According to PET-OMAD-S (machine-learned potential), Ga2LiNaS4 (space group I-4) has an arithmetic mean of the Voigt and Reuss shear moduli of 14.96 GPa, a Hill-averaged Young's modulus of 39.88 GPa, a second-order elastic constant C11 of 68.69 GPa, a second-order elastic constant C12 of 29.20 GPa, a second-order elastic constant C13 of 34.53 GPa and a second-order elastic constant C33 of 39.17 GPa.